Simulation summary

According to r2SCAN+rVV10, LaGeSb [Cmcm] has a modulus of rigidity of 44.1 GPa, a Young's modulus of elasticity of 109 GPa, a ν of 0.24, a ρ_calc of 6.83 g/cc, a hydrostatic bulk modulus of 68.4 GPa and an elastic anisotropy (universal index) of 0.24.

According to r²SCAN, IrGe2 [Fm-3m] has a nearest-neighbour Ir–Ge distance of 2.56 Å.

At the r2SCAN+U level, Sr12Ti8O27 [P-1] shows an elastic stiffness C11 of 249 GPa, an elastic stiffness C12 of 81.4 GPa, an elastic stiffness C13 of 83.2 GPa, an elastic stiffness C22 of 241 GPa, an elastic stiffness C23 of 78.5 GPa and an elastic stiffness C33 of 247 GPa.

According to r2SCAN+rVV10, Ag2TeI8 [C2/m] has an electric field gradient (EFG) Vzz at silver nuclei of 11.1 ×10²¹ V/m², an electric field gradient asymmetry η at the silver nucleus of 0.19, an electric field gradient (EFG) Vzz at tellurium nuclei of -5.39 ×10²¹ V/m² and an electric field gradient asymmetry η at the tellurium nucleus of 0.35.

According to r²SCAN, Rb3ErNb2O8 [P-3m1] has an electron effective mass in the ab plane of 0.91 m0 and an electron effective mass along c of 2.1 m0.

At the r²SCAN level, SrAuZnGe2 [I-4m2] shows a λ_dip (reflectance) of 700 nm and a dip reflectance of 43 %.

According to r²SCAN, GdOsB4 [Pbam] has a modulus of rigidity of 193 GPa, a Young's modulus of elasticity of 457 GPa, a ν of 0.18, a ρ_calc of 10.5 g/cc, a hydrostatic bulk modulus of 240 GPa and an elastic anisotropy (universal index) of 0.04.

According to r2SCAN+rVV10, CsCuCl2 [R-3m] has an electron effective mass m* of 0.69 m0.